Computed values

crystal & space group & system & functional & remark & result \\
\hline
TiTa2CN2 & P3m1 & - & mBEEF & - & net magnetization 0.12 Bohr magnetons per atom \\
La2AlSi & Amm2 & - & r²SCAN & - & volume per atom 27.7 Å³ per atom \\
LaLuAg2Cu2Zn6 & Imm2 & (010) biaxial strain, ε_∥ = +1.6%, ε_⊥ = 0 & SevenNet-l3i5 (machine-learned potential) & - & strain energy per atom 4.717 meV/atom; half-trace of the in-plane stress tensor (compression negative) 2.539 GPa \\
hexagonal GeSb4Te7 & P-3m1 & +1.5% uniaxial strain along [11-20] & B1WC & doubtful & computed smallest valence-to-conduction band gap at the same k-point 0.713 eV \\
GaAl6P3As4 & C2/m & - & PET-OMat-S (machine-learned potential) & - & bulk modulus 84 GPa \\
PbMgC2O6 & R-3 & - & HSE06+BSE & - & exciton binding energy (lowest direct state) 1.868 eV; lowest bright exciton energy 4.733 eV; 589 nm refractive index with excitonic contributions included 1.954 \\
MgGeN2 & R-3m & uniaxial strain ∥ [11-20]: +0.5% & PBEsol+D3 & - & strain energy per atom 0.290 meV/atom; uniaxial tensile stress (negative in compression) 1.941 GPa \\
BaSr2CaPd & P4/mmm & - & r²SCAN & - & ρ_ph(300 K) in the ab plane 36.73 μΩ·cm; phonon-induced electrical resistivity in the c direction at 300 K 23.97 μΩ·cm; λ_ep 0.163; electronic MFP λ_e (T = 300 K) 10.62 nm \\
ordered SnS0.75Se0.25 & I4/mmm & - & GGA-PBEsol & - & volume per atom 24.3 Å³ per atom \\
Cu2CdHfSe2Te2 & Fmm2 & - & r²SCAN & doubtful & orientationally averaged electronic relative permittivity ε_r,∞ 9.039; polarization-averaged long-wavelength refractive index 3.006 \\
ScVF6 & Fm-3m & - & vdW-DF-cx & - & formation energy from the elements -3.52 eV per atom \\
Rb3Bi3Te2SSe3 & Cm & - & GGA-PBEsol & - & elastic Debye temperature θ_D 177.6 K \\
Lu2ZrN2 & R-3m & - & optB88-vdW & - & volume per atom 15.8 Å³ per atom \\
Fr2WOCl5 & I4mm & ε_biax = +3% in the (001) plane & GGA-PBEsol & - & lowest optical phonon frequency at Γ (imaginary shown as negative) 15.70 cm-1 \\
SrAl2C2 & P-3m1 & - & AFQMC & - & crystal binding energy relative to isolated atoms 5.013 eV per atom \\
ZnSiO3 & C2/m & - & rigid-ion Morse (force field) & doubtful: it relaxed to a cell whose proportions differ from the given one's by over 8%; without LO-TO splitting & top zone-centre optical mode 967 cm-1 \\
Cu5Al & Cmmm & - & EAM (force field) & without LO-TO splitting & top zone-centre optical mode 289 cm-1 \\
Al3AsSb2 & I-4m2 & ε_biax = -2.4% in the (001) plane & HSE & - & computed band gap 1.57 eV \\
Ag3AlGa2O6 & C2/m & - & WC & - & computed band gap 0.97 eV \\
Mg2ZnC3N6 & C2/m & - & PET-MAD-S 1.6 (machine-learned potential) & - & formation energy from the elements -0.60 eV per atom \\
Zn7S3Te4 & Imm2 & +3% shear strain between [001] and [100] & Stillinger-Weber (force field) & - & strain energy per atom 2.522 meV/atom; shear stress 1.088 GPa \\
RbKLiAs & P21/m & - & GGA-PBEsol & - & m_e* 0.15 m_e \\
Rb2SrSnPbSe4 & Cm & - & r²SCAN & - & average distance from Sn to its 3 nearest neighbors 2.719 Å; average distance from Pb to its 3 nearest neighbors 2.828 Å \\
NbTaSnSe6 & P3m1 & - & r²SCAN+rVV10 & - & D_calc 6.799 g/cm3; nearest-neighbor distance averaged over all atoms 2.632 Å; unit-cell parameter a 3.612 Å; cell length c 18.73 Å; Nb-site bond length averaged over the 6 nearest neighbours 2.624 Å \\
AlIn3GeO8 & Cm & - & r²SCAN+rVV10 & - & hole effective mass m_h* harmonically averaged over directions 1.790 m_e \\
In6WO12 & R-3 & ε_biax = -1.5% in the (0001) plane & GGA-PBEsol & - & computed band gap 2.14 eV \\
MgSm2Y & P4mm & - & PBEsol+SOC & - & net magnetization 3.23 Bohr magnetons per atom \\
Gd3ZrO & P-4m2 & uniaxial strain ∥ [001]: -3% & HSE & - & computed band gap 0.00 eV \\
NbZrN & P4/nmm & - & r²SCAN & - & computed band gap 0.00 eV \\
KAgF6 & R-3m & pressurized to 3 GPa & DFT-LDA & - & ε_s 5.2 \\
LuAgSn & P63mc & - & HSE & doubtful: it includes the strain energy of another functional's geometry & formation energy from the elements -0.59 eV per atom \\
CoSn2 & Fm-3m & ε_biax = +0.5% in the (001) plane & MACE-MPA-0 (machine-learned potential) & - & lowest optical phonon frequency at Γ (imaginary shown as negative) 143.7 cm-1 \\